We ran HSE06 on Y3Au2Ga (P4/mmm) and found that its volume is 23.1 Å³/atom.
When CaLa2P (R-3m) is calculated with r2SCAN, the volume is 37.7 Å³/atom.